Simulation summary

Cu$_2$P, (111) thin film, about 12 Å thick, with iridium in place of the outermost copper | DFT-PBEsol | mean distance to the nearest neighbour: 2.311 Å | height between the outermost atoms: 10.65 Å | distance from a replaced site to the nearest atom of the rest of the film: 2.272 Å
Rh$_3$Ni$_4$, (001) thin film, ~12 Å thick ({100} of the parent cubic lattice), outermost Rh replaced by Co | DFT-PBEsol | mean distance to the nearest neighbour: 2.432 Å | height between the outermost atoms: 9.870 Å | distance from a replaced site to the nearest atom of the rest of the film: 2.372 Å
NbW (Amm2), (010) facet, 11.2 Å thick | DFT-r2SCAN | mean distance to the nearest neighbour: 2.654 Å | distance between the film's outermost nuclei: 9.712 Å | shortest distance between two atoms: 2.499 Å
BeCdHgTe3 (Cm), (010) surface, 10.9 Å film | DFT-HSE06 | mean distance to the nearest neighbour: 2.547 Å | distance between the film's outermost nuclei: 9.303 Å | shortest distance between two atoms: 2.368 Å
theta-Al2Cu (I4/mcm), (101) surface, 3.8 Å film | DFT-r2SCAN | mean distance to the nearest neighbour: 2.456 Å | distance between the film's outermost nuclei: 2.282 Å | shortest distance between two atoms: 2.435 Å
TiV$_2$Si$_6$ (C222), (001) facet, 19.1 Å thick | DFT-r2SCAN | mean distance to the nearest neighbour: 2.484 Å | distance between the film's outermost nuclei: 17.19 Å | shortest distance between two atoms: 2.425 Å
PtZn3 (I4/mmm), (100) surface, 7.5 Å film | DFT-r2SCAN | mean distance to the nearest neighbour: 2.596 Å | distance between the film's outermost nuclei: 5.723 Å | shortest distance between two atoms: 2.566 Å
Pd$_4$CuSn (C2/m), (010) facet, 17.2 Å thick | DFT-r2SCAN | mean distance to the nearest neighbour: 2.702 Å | distance between the film's outermost nuclei: 15.69 Å | shortest distance between two atoms: 2.673 Å
Lu$_2$Au$_2$In (P4/mbm), (100) facet, 3.9 Å thick | DFT-r2SCAN | mean distance to the nearest neighbour: 2.916 Å | distance between the film's outermost nuclei: 2.612 Å | shortest distance between two atoms: 2.855 Å
CuSe$_2$Cl (P2$_1$/c), two-dimensional crystal, layer number N = 1 | r²SCAN+D3(BJ) | mean distance to the nearest neighbour: 2.276 Å | height between the outermost atoms: 2.864 Å | lattice constant a: 4.848 Å | lattice constant b: 7.587 Å
CuSn$_2$GaO$_4$ (C2/m), (100) facet, 16.9 Å thick | DFT-HSE06 | mean distance to the nearest neighbour: 1.950 Å | distance between the film's outermost nuclei: 16.49 Å | shortest distance between two atoms: 1.860 Å
MoNi2, (001) film, about 11 Å thick, with Co for the outermost Ni | DFT-PBEsol | mean distance to the nearest neighbour: 2.503 Å | height between the outermost atoms: 8.866 Å | distance from a replaced site to the nearest atom of the rest of the film: 2.519 Å